chemisorbed O on 1 ML of Ni on Cu-covered Co(0001) strained by +2% by RPA (VASP, free layers: 2, k points: 12, layers: 4) => E$_{ads}$(O) at 1/4 ML -2.86 eV